First-principles data

crystal; method; remark; result
cyclo[C(CHCH)CHCHCHCH](ads) + O(ads) → cyclo[C(CHC)CHCHCHCH](ads) + OH(ads) on Mo(110); harmonic transition-state theory on rev-vdW-DF2; this method missed its lab check on barriers; "log10 of the forward rate constant in s⁻¹ (200 °C, per site at unit coverages) 0.0; log10 of the forward rate constant in s⁻¹ (300 °C, per site at unit coverages) 2.3; log10 of the forward rate constant in s⁻¹ (400 °C, per site at unit coverages) 3.9; log10 of the backward rate constant in s⁻¹ (300 °C, per site at unit coverages) 9.9"
CH3CHCHC(ads) → CH3CCHC(ads) + H(ads) on the Ru(10-15) surface; harmonic transition-state theory on r²SCAN+rVV10//rev-vdW-DF2; the same calculation in rev-vdW-DF2 missed its lab check on barriers; "log10 of the forward rate constant in s⁻¹ (200 °C) 11.5; log10 of the forward rate constant in s⁻¹ (300 °C) 11.8; log10 of the forward rate constant in s⁻¹ (400 °C) 12.0; log10 of the backward rate constant in s⁻¹ (300 °C, per site at unit coverages) 6.8"
the reaction Rh(C2H4)Cl2* → RhCl2* + C2H4* on Rh(111); harmonic transition-state theory on RPBE//rev-vdW-DF2; -; "log10 of the forward rate constant in s⁻¹ (200 °C) 6.5; log10 of the forward rate constant in s⁻¹ (300 °C) 7.5; log10 of the forward rate constant in s⁻¹ (400 °C) 8.3; log10 of the backward rate constant in s⁻¹ (300 °C, per site at unit coverages) 8.4"